Task: estimate the ωB97M-V/SMD//B3LYP-D4 result for water-induced Ge–O bond scission in the SiGe-oxide model cluster Ge(OH)₃-OSiH₃ in aqueous media (no further explicit waters, etchant at 1 mol/L, direct path with no adduct) (remark: this method missed its lab check).
Answer: electronic energy of the reactant complex relative to the isolated reactants -20.7 kJ mol⁻¹, electronic energy of the transition state relative to the separated reactants (Ge-O forms, Ge-O breaks and H transfer) 74.7 kJ/mol and E_elec(PC) rel. to isolated reactants -7.2 kJ mol⁻¹

Q: What does G0W0 from r²SCAN + r²SCAN relaxation energies give for Pd on Y's site in YAl3N4 [Cm] (an ordered alloy) (remark: less sure for a partly filled d or f shell; a charge may not be stable; an unsure finite-size correction; the host's gap may be too narrow; not converged with the cell's size; not checked against measurements)?
A: The (−3/−2) charge transition level above the VBM is 3.73 eV.

Task: estimate the binary-encounter-Bethe (BEB) theory on G0W0 levels//ωB97X-D3(BJ) result for gaseous SeMe(NiPr2) (name: (diisopropylamido)(methyl)selenium) (remark: not checked against measurements).
Answer: peak position of the electron-impact ionization cross section 70 eV

Q: What does transition-state theory on HSE06-D3(BJ)//r²SCAN+rVV10 with a ωB97M-V cluster correction give for the etch step (*Si)GeCl3 → *SiCl + GeCl2(g) (GeCl2 leaving; once the site has reacted with 2 Cl2) on Si0.5Ge0.5(100)-(2×1), with one Cl on each dimer atom (at the Ge that starts bonded to Cl at 2.18, Cl at 2.18, Cl at 2.20, Cl at 2.77 and Si at 2.53 Å, whose 2.18 Å bond breaks, whose 2.53 Å bond breaks, 1.22 nm² cell) (remark: r2SCAN+rVV10 missed its lab check on barriers; a lower path may exist; includes the strain of a crowded layer; one random arrangement of the alloy)?
A: The common logarithm of the barrier-crossing rate coefficient in s⁻¹ at 25 °C is 5.5, the common logarithm of the barrier-crossing rate coefficient in s⁻¹ at 250 °C is 8.7 and the common logarithm of the barrier-crossing rate coefficient in s⁻¹ at 600 °C is 10.4.

Q: What does r²SCAN+rVV10 give for phosphorus- and lithium-doped TiO₂ anatase (3 P and 1 Li in place of titanium in 16 formula units) (minimum-energy configuration among those examined, symmetry P1, at zero applied stress) (remark: not checked against measurements)?
A: The calculated VBM–CBM gap is 2.96 eV.

Task: estimate the harmonic transition-state theory on optB88-vdW//rev-vdW-DF2 result for the reaction Ni(Me-amd)2* → Ni(CH3NC(CH3)NCH2)(Me-amd)* + H* on Ni/Si-terminated NiSi(111) precovered with 2.6 N(CH3)2 per nm² (1.54 nm² cell, Me-amd: N,N'-dimethylacetamidinate) (remark: the same calculation in rev-vdW-DF2 missed its lab check on clean surfaces' barriers; the surface itself rearranges; a bond is so stretched that an adsorbate may be little more than its pieces; the layer rearranges into a higher form than its reference, and a lower one may exist; only an estimate, as no saddle converged; may be too fast, as any rise to the separated fragments isn't counted).
Answer: log10 of the forward rate constant in s⁻¹ at 200 °C 0.4, log10 of the forward rate constant in s⁻¹ at 300 °C 2.6 and log10 of the forward rate constant in s⁻¹ at 400 °C 4.2

Q: What does r2SCAN give for vacancy-mediated Au diffusion in Pd₂Si [P-62m] (occupying the Pd lattice site, associated with a missing Pd atom)?
A: The QB(Au, TS) from Bader charge analysis is -0.68 e, the Au magnetic moment at the saddle point is 0 μB, the transition-state relaxation volume is 1.1 Å³, the nearest gold-silicon distance at the transition state is 2.47 angstrom and the nearest gold-palladium distance at the transition state is 2.77 angstrom.

Task: estimate the LAK on r²SCAN geometries result for a Ga atom (bonded to 4 O; 2.50 Å from the defect) at interstitial H (charge +1; as a hydroxyl; nearest metals Ga at 2.3 Å, Ga at 2.3 Å, Ga at 2.5 Å, Ga at 3.3 Å and Ga at 3.3 Å) in amorphous gallium zinc oxide with an atomic Ga:Zn ratio of 5:1 (remark: such values missed their lab check; a learned potential made the glass).
Answer: gallium-71 quadrupolar coupling C_Q 16.8 MHz

Task: estimate the CCSD(T)//ωB97X-D3(BJ) result for the gas-phase dissociative ionization e⁻ + GeCl2(OMe2) → GeCl2 + Me2O⁺ + 2 e⁻ (remark: not checked against measurements).
Answer: thermochemical threshold at 0 K 10.62 eV

Task: estimate the PBEsol result for Sb diffusion in Ru (bulk) (remark: the same calculation in r2SCAN missed its lab check).
Answer: Arrhenius activation energy for diffusion, including any point-defect formation term 5.01 eV

Task: estimate the RPBE//rev-vdW-DF2 result for CH₂C(O)CHCCH(ads) on RuAl(110) with Al/Ru termination (remark: the same calculation in rev-vdW-DF2 missed its lab check).
Answer: energy of formation from CH₄(g), H₂O(g) and H₂(g) 6.93 eV

Q: What does r²SCAN on HSE06 geometries give for a Hf-for-Al substitution in AlN (charge 0, spin 1/2, about Cs symmetry, nucleus: Al with 4 N at 1.87 to 1.90 Å, 5.27 Å from the atom with the most spin)?
A: The e²qQ/h of ²⁷Al is 2.14 MHz and the spin density integrated over the atom's Voronoi cell is 0.008 electrons.

Q: What does r2SCAN give for an O atom (bonded to 2 In and 1 Ga; 2.59 Å from the defect) at interstitial H (charge -1; as H on metal; nearest metals In at 1.8 Å, In at 2.3 Å, In at 2.7 Å, In at 3.0 Å and Ga at 3.2 Å) in amorphous In-Ga-Zn-O (In:Ga:Zn = 3:1:1) (remark: not checked against measurements; a learned potential made the glass; usually not the lowest form at this charge; without the cell's charged background, about 0.2 eV higher per unit of positive charge; with the core hole its sign may differ)?
A: The initial-state O 1s core-level shift (CLS) from the mean O binding energy in the defect-free film is -0.14 eV and the initial-state oxygen 1s core-electron binding energy minus that of the same atom without the defect is -0.06 eV.

Q: What does r2SCAN give for a Ca-for-Ga substitution paired with a B-for-Ga substitution in GaN (charge -1, Cs symmetry, local vibrational mode: the 5th highest of 8 found about its light atoms, mostly of atoms other than the defect's B, in a phonon gap) (remark: its lab check passed, but had no case like this; the structure may be metastable in r2SCAN)?
A: The harmonic vibrational frequency is 524 cm^-1 and the harmonic vibrational frequency with one ¹⁴N atom 1.46 Å from the defect's B replaced by ¹⁵N is 515 cm^-1.

Task: estimate the r²SCAN with semicore states result for a Ga atom (bonded to 4 O at 1.87 to 1.99 Å) in amorphous indium gallium oxide with an atomic In:Ga ratio of 1:5 (defect-free quenched configuration #3) (remark: such values missed their lab check; a learned potential made the glass).
Answer: gallium-71 quadrupolar coupling C_Q 33.6 MHz

Task: estimate the r²SCAN on r²SCAN+rVV10 geometries result for the reaction Si-H + CH3OH → Si-OCH3 + H2 of one molecule with one Si-H bond in hydrogenated amorphous Si network (H₁₂Si₁₀₈) in which 10% of the atoms are H (mean value for 3 representative bonds) (remark: the same calculation in r2SCAN+rVV10 missed its lab check on reaction energies; a learned potential made the glass; some cells of the glass have a lower form).
Answer: reaction energy E_rxn (w.r.t. the isolated molecule and bare glass, by-product outgassed, negative if downhill) 0.27 eV

Task: estimate the r2SCAN result for an In atom (bonded to 5 O; to 6 O without the defect; 2.28 Å from the defect) at an O vacancy (charge +2; the missing O was bonded to 3 In and 1 Ga; nearest metals In at 2.3 Å, In at 2.3 Å, Ga at 2.5 Å, In at 2.9 Å and Ga at 3.6 Å) in amorphous indium gallium oxide with an atomic In:Ga ratio of 1:2 (remark: such values missed their lab check, which had only other elements; a learned potential made the glass; includes a lasting rearrangement of the glass).
Answer: ¹¹⁵In nuclear quadrupole coupling constant (C_Q) 179 MHz and electric field gradient asymmetry parameter 0.52

Q: What does dielectric-dependent range-separated hybrid r²SCAN give for Ni on S's site in free-standing monolayer 1T-SnS2 (remark: a further charge may be stable; a charge is only barely stable)?
A: The favoured charge state q for EF in the middle of the gap is 1 e, the stable charge state, max. is 2 e and the most negative thermodynamically stable charge is -1 e.

Q: What does ωB97X-D3(BJ) give for the abstraction reaction Ga(C₂H₅)₃ + NH₂ → Ga(CH₃CH)(C₂H₅)₂ + NH₃ in the gas phase?
A: The first reactant's reacting C–H bond length is 1.11 angstrom, the Mayer bond order of the reacting C-H bond in the first reactant is 0.92, the Hirshfeld charge of Ga in the first reactant is 0.50 e and the C Hirshfeld charge (reaction site, first reactant) is -0.23 e.

Q: What does r2SCAN give for an extra Ir atom in amorphous Ta2O5 (charge +2, Fermi level at mid-gap, mean over cells' lowest sites) (remark: not checked against measurements; a learned potential made the glass)?
A: The solution energy with bulk iridium as the reference state is 2.24 eV and the E_sol (ref. free Ir atom) is -4.86 eV.

Task: estimate the binary-encounter-Bethe (BEB) theory on G0W0 levels//ωB97X-D3(BJ) result for gaseous SiMe2(NH2) (name: amidodimethylsilicon) (remark: not checked against measurements).
Answer: total electron-impact ionization cross section Q_ion(8 eV) 0.168 Å², total electron-impact ionization cross section Q_ion(10 eV) 0.529 Å², total electron-impact ionization cross section Q_ion(12 eV) 1.09 Å², total electron-impact ionization cross section Q_ion(15 eV) 2.46 Å², total electron-impact ionization cross section Q_ion(20 eV) 5.48 Å² and total electron-impact ionization cross section Q_ion(30 eV) 9.60 Å²

Task: estimate the r2SCAN result for vacancy-mediated Ca diffusion in NbSi₂ [P6₂22] (occupying the Si lattice site, associated with a missing Si atom) (remark: this method missed its lab check).
Answer: extrinsic diffusion activation energy (fixed vacancy concentration) 0.40 eV

Q: What does G0W0 from r²SCAN + r²SCAN relaxation energies give for interstitial Ag in Al7BN8 [Cm] (an ordered alloy) (remark: a lower state may be missing; less sure for a partly filled d or f shell; the host's gap may be too narrow; not converged with the cell's size; not checked against measurements)?
A: The (+1/+2) charge transition level above the VBM is 0.27 eV, the (0/+1) charge transition level above the VBM is 3.87 eV and the acceptor ionization energy (−1/0) is 4.38 eV.

Q: What does LAK on r²SCAN geometries give for an O atom (bonded to 2 In and 1 Ga; 2.95 Å from the defect) at an O vacancy (charge 0; the missing O was bonded to 3 In; nearest metals In at 1.6 Å, In at 1.8 Å, In at 2.3 Å, Ga at 3.6 Å and In at 3.8 Å) in amorphous indium gallium oxide with an atomic In:Ga ratio of 3:1 (remark: such values missed their lab check; a learned potential made the glass)?
A: The oxygen-17 quadrupolar coupling C_Q is 5.84 MHz.